DFT results

[PET-MAD, on structures that it relaxed and DFT didn't] monoclinic Sc2HfTiIr4 (#6), (001) surface (remark: on the first side of (001), with the saddle 0.67 eV below the gas): energy barrier for dissociating gaseous CO on the surface from a machine learning force field (MLFF), with structures optimised by the same model = 0.00 eV